Simulation summary

At the r2SCAN+rVV10 shifted to the HSE06 gap level, monoclinic C6H8N10 in P21/c, #14 shows a RI (long-wavelength limit) of 1.79, an electronic part of the relative permittivity (εel) of 3.21, a refractive index at 589 nm of 1.84, an optical anisotropy Δn in the long-wavelength limit of 0.430, a birefringence (λ = 589 nm) of 0.482 and an Abbe number of 20.